r2SCAN gives HfB2 (P6/mmm) (structure type AlB2, shear plane (0001), shear direction [1-100], other σ_ij = 0) a d(Hf–B) of the most stretched bond at shear strain γ = 0% of 2.512 Å, a d(Hf–B) of the most stretched bond at shear strain γ = 1.4% of 2.530 Å, a d(Hf–B) of the most stretched bond at shear strain γ = 3.5% of 2.559 Å, a d(Hf–B) of the most stretched bond at shear strain γ = 7% of 2.610 Å, a d(Hf–B) of the most stretched bond at shear strain γ = 10.5% of 2.665 Å and a d(Hf–B) of the most stretched bond at shear strain γ = 14% of 2.724 Å.